Within HSEsol, Y2SiGeO7 (Cm, monoclinic) (-3% uniaxial deformation along [010], cell otherwise fixed) is found to have a theoretical direct gap E_g,dir of 6.248 eV.
Within PBE, MnFeAs (P-62m, hexagonal) (under biaxial strain of +1.5% in the (10-10) plane) is found to have a largest local magnetic moment (spin contribution) of 3.030 μ_B, an E_strain of 4.493 meV/atom and a half-trace of the in-plane stress tensor (compression negative) of 3.541 GPa. In the lab, unstrained MnFeAs (Cu2Sb type, P4/nmm) shows an ordered moment of 3.6 μB (for Mn, M(II) site, mainly Mn).